| formula | system | theory | remark | energy change on ligand uptake [eV] |
|---|---|---|---|---|
| β-PbF2 (111) facet | reaction Pb(CH3)* + F* + CH4(g) → Pb(CH3)2* + HF(g) at a top Pb atom (originally bonded to 7 F), 1.35 nm² cell | ωB97M-V//r2SCAN+rVV10 | not checked against measurements; may include a rearrangement of the surface | 2.60 |
| (11-20) face of alpha-AlF3 | reaction Al* + F* + Zn(C2H5)2(g) → Al(C2H5)* + ZnF(C2H5)(g) at a top Al atom (originally bonded to 5 F), 1.39 nm² cell | RPBE//r2SCAN+rVV10 | not checked against measurements | 0.76 |
| FeCl2(10-14) | reaction Fe* + en(g) → Fe(en)* (en = ethylenediamine) at a top Fe atom (originally bonded to 5 Cl), 1.50 nm² cell | r2SCAN+rVV10 | not checked against measurements | -1.86 |
| NiCl2(10-14) | reaction Ni(CH3COO)* + Cl* + CH3COOH(g) → Ni(CH3COO)2* + HCl(g) at a top Ni atom (originally bonded to 5 Cl), 1.44 nm² cell | r2SCAN+rVV10 | not checked against measurements | 0.19 |